Simulation summary

| Formula | System | Method | Remark | Bonded Ir–H distance [angstrom] | Smallest bond length d(Ir–Ir) [angstrom] | Largest bond length d(Ir–Ir) [angstrom] | d(Ir–Si_ads) [angstrom] |
|---|---|---|---|---|---|---|---|
| pristine Ir(111) | surface Ir atom (bonded to H and 9 Ir, and to Si of the adsorbate; 0.1 Å above the adsorbate-free surface's top heavy atom; one of 2 alike) beside reacted SiH2(NMe2)2 (split into C4H12N2Si (on Ir) and 2 × H (on Ir)), adsorbate coverage of 0.98 per nm² | r2SCAN+rVV10 | other products may be lower | 1.79 | 2.72 | 2.79 | 2.31 |